1. MgS2Zr (R-3m), no spin: r2SCAN meta-GGA rigidity modulus 69 GPa, Young's modulus (Y) 169 GPa